Calculated properties

Task: estimate the DFT (PBEsol) result for Mg on Al's site in a stack of amorphous Al2O3 between Ru(0001) electrodes (2.4 Å from the electrode's outer plane at interface 1, at a site bonded to 3 O + 2 Ru, 10.5×10¹³ per cm²) (remark: one site in one model).
Answer: Bader charge transfer from defect to electrode, in electrons gained by the electrode -0.32 and Bader effective charge of the Mg atom (negative = electrons gained) 1.66 e

Task: estimate the LAK result for interstitial O in a stack of orthorhombic Hf0.5Zr0.5O2 between TiN(111) electrodes (separation of 1.2 Å from the electrode's top atomic plane facing interface 2, areal concentration 6.3×10¹³ cm⁻²) (remark: one site in one model).
Answer: Bader charge transfer from defect to electrode, in electrons gained by the electrode -0.82 and Bader effective charge of the O atom (negative = electrons gained) -1.42 e

Q: What does DFT (PBEsol) give for Si_Hf in a stack of (010)-oriented m-HfO2 between (001)-oriented TiN electrodes with an O excess of 7.5 nm⁻² (N = 9.4×10¹³ cm⁻², m-HfO2 site coordinated to 7 O, 3.4 Å from the electrode's outermost plane at interface 1) (remark: one site in one model; the defect moves or rebonds away from this site)?
A: The Bader charge transfer from defect to electrode, in electrons gained by the electrode is 0.01 and the Bader effective charge of the Si atom (negative = electrons gained) is 3.21 e.

Task: estimate the DFT (PBEsol) result for Cl on O's site in a stack of amorphous HfO2 between TaN(001) electrodes (2.0 Å from the electrode's outer plane at interface 1, at a site bonded to 3 Hf + 1 Ta, 8.0×10¹³ per cm²) (remark: one site in one model).
Answer: Bader charge transfer from defect to electrode, in electrons gained by the electrode 0.31 and Bader effective charge of the Cl atom (negative = electrons gained) -0.69 e

Q: What does r2SCAN meta-GGA give for F_O in a-HfO2 between tungsten electrodes with (110) surfaces (2.1 Å from the outermost electrode layer at interface 1, site with 1 Hf + 3 W nearest neighbours, areal density 8.8×10¹³ cm⁻²) (remark: one site in one model; the defect moves or rebonds away from this site)?
A: The Bader charge transfer from defect to electrode, in electrons gained by the electrode is 0.51, the minimum bond length at the F atom (F–Hf bond) is 2.18 Å and the Bader effective charge of the F atom (negative = electrons gained) is -0.81 e.

Task: estimate the LAK result for interstitial O in a stack of amorphous HfO2 and amorphous SiO2 between TiN(001) electrodes with 1.7 more O per nm² (10.5 Å from the electrode's outer plane at interface 1 (with the amorphous HfO2) and 1.7 Å from the boundary between the oxides, in the amorphous HfO2, 8.6×10¹³ per cm²) (remark: one site in one model; the defect moves or rebonds away from this site).
Answer: Bader charge transfer from defect to electrode, in electrons gained by the electrode -0.97 and Bader effective charge of the O atom (negative = electrons gained) -1.33 e

Q: What does LAK give for La_Zr in a stack of (010)-oriented m-ZrO2 between (001)-oriented TiN electrodes with an O excess of 5.5 nm⁻² (at interface 1, 2.8 Å from the electrode's outer plane, bonded to 7 O, 9.2×10¹³ per cm²) (remark: one site in one model)?
A: The Bader charge transfer from defect to electrode, in electrons gained by the electrode is -0.23 and the Bader effective charge of the La atom (negative = electrons gained) is 2.18 e.

Task: estimate the LAK result for W on Hf's site in a stack of orthorhombic Hf0.5Zr0.5O2 between W(001) electrodes (at interface 1, 1.7 Å from the electrode's outer plane, bonded to 6 O, 7.5×10¹³ per cm²) (remark: one site in one model; the defect moves or rebonds away from this site; includes another atom's leaving its site).
Answer: Bader charge transfer from defect to electrode, in electrons gained by the electrode -1.59 and Bader effective charge of the W atom (negative = electrons gained) 0.08 e

Q: What does HSE06 hybrid DFT give for a V_O defect in the Ti3AlC(001)–a-HfO2–Ti3AlC(001) sandwich (2.1 Å from the outermost electrode layer at interface 2, site with 2 Hf + 1 Ti nearest neighbours, areal density 7.2×10¹³ cm⁻²) (remark: one site in one model; run without spin)?
A: The Bader charge transfer from defect to electrode, in electrons gained by the electrode is -0.01.

Q: What does DFT (PBEsol) give for the Si site occupied by Nb in a stack of amorphous SiO2 between two Ru(0001) contacts with an extra 1.1 O per nm² (at interface 1, 2.5 Å from the electrode's outer plane, bonded to 4 O, 10.5×10¹³ per cm²) (remark: one site in one model)?
A: The Bader charge transfer from defect to electrode, in electrons gained by the electrode is 0.34 and the Bader effective charge of the Nb atom (negative = electrons gained) is 2.44 e.

Q: What does r2SCAN meta-GGA give for La_Hf in a-HfO2 between ruthenium electrodes with (0001) surfaces (2.6 Å from the outermost electrode layer at interface 1, site with 5 O + 3 Ru nearest neighbours, areal density 10.5×10¹³ cm⁻²) (remark: one site in one model)?
A: The Bader charge transfer from defect to electrode, in electrons gained by the electrode is -0.36, the minimum bond length at the La atom (La–O bond) is 2.22 Å and the Bader effective charge of the La atom (negative = electrons gained) is 2.01 e.

Task: estimate the DFT (PBEsol) result for interstitial-type O defect in an electrode/dielectric/electrode stack of Pt(111) and amorphous ZrO2 (separation of 1.1 Å from the electrode's top atomic plane facing interface 1, areal concentration 9.9×10¹³ cm⁻²) (remark: one site in one model).
Answer: Bader charge transfer from defect to electrode, in electrons gained by the electrode -0.90 and Bader effective charge of the O atom (negative = electrons gained) -0.94 e